Computed values

When FeMg3O4 [C2/m, monoclinic] is calculated with r²SCAN+U, with HSE06's ε∞, the ε_s is 11.3.

When Ca5Al6O14 [Cmc21] is calculated with r²SCAN0, the ε_s is 9.0.

We ran r²SCAN on Zn2GeSe4 [I-4] and found that its ε_s is 10.2.

We ran r²SCAN+U+rVV10 on gallium molybdate [Pbcn, orthorhombic] and found that its ε_s is 7.5.

We ran r²SCAN+U, with HSE06's ε∞ on TiLiNa2F6 [P21/c, monoclinic] and found that its ε_s is 8.0.

We ran r²SCANh on Ca2Ti3O8 [C2/m] and found that its ε_s is 40.8.

When sodium oxide [Fm-3m, cubic] is calculated with r²SCANh, the ε_s is 6.3. As measured, Na2O (Fm-3m) has a static permittivity of 15 (at 450 MHz).

We ran r²SCAN+U, with HSE06's ε∞ on FeSrSbO5 [C2/c, monoclinic] and found that its ε_s is 11.3.

When ordered Mg0.5Hg0.5O [R-3m, rhombohedral] is calculated with r²SCANh, the ε_s is 7.9.

When Cr5O12 [Pbcn, orthorhombic] is calculated with r²SCAN+U, with HSE06's ε∞, the ε_s is 8.4.

We ran r²SCAN+U, with HSE06's ε∞ on Ti2MnMgO6 [R3, rhombohedral] and found that its ε_s is 19.4.

When LuBiO3 [R3c] is calculated with r²SCANh, the ε_s is 20.1.

When Al6Sr2O11 [Pnnm, orthorhombic] is calculated with r²SCAN0, the ε_s is 10.3.

When MoScO4 [P2/c, monoclinic] is calculated with r²SCAN, with HSE06's ε∞, the ε_s is 51.0.

When lanthanum oxytelluride [P-3m1, trigonal] is calculated with r²SCAN, the ε_s is 16.7.

When CuGaTeS [Cc] is calculated with HSEsol, the ε_s is 10.4.